First-principles data

Within DFT (PBEsol), In$_{3}$Sc$_{2}$YN$_{6}$ [Cm] is found to have a mean atomic volume of 12.4 Å³ per atom.